First-principles data

r²SCAN+rVV10 gives θ-Al2O3 (C2/m) a lowest ω_opt(Γ) (< 0 if imaginary) of 198.5 cm-1.
DFT (LDA) predicts that GeSiO4 (Cc, #9) (remark: doubtful: it includes the strain energy of another functional's geometry) has a formation enthalpy of -2.40 eV atom⁻¹.
DFT (PBEsol) predicts that Co2HfSi2 (I4/mmm, #139) ((001) in-plane biaxial strain of +2.4%, no out-of-plane cell relaxation) (remark: doubtful) has an energy difference ΔE with respect to the unstrained lattice of 20.40 meV/atom.
optB88-vdW predicts that Pb5C3Ge2 (P3m1, #156) has a DOS near EF (about ±0.2 eV) of 0.277 states/eV per atom.
DFT (PBEsol) predicts that VMo2C3 (P-6m2, #187) (lattice parameters set to TaMo2C3 values) has a DOS near EF (about ±0.4 eV) of 0.521 states/eV per atom and a largest local spin magnetic moment μ_spin of 0.000 μB.
SevenNet-l3i5 (machine-learned potential) gives HfSiC2 (P3m1) a K0 of 155 GPa.
DFT (PBE) predicts that PtNiGe2 (Pmn2_1, #31) (applied [010]–[001] shear of +1.8%) has a DOS near EF (about ±0.2 eV) of 0.300 states/eV per atom.
PET-OMat-S (machine-learned potential) predicts that MnCo7 (P4/mmm, #123) (under uniaxial strain of +4.5% in the [100] direction, other dimensions fixed) has an energy difference ΔE with respect to the unstrained lattice of 13.82 meV/atom and a uniaxial stress (+ tensile, − compressive) of 8.939 GPa.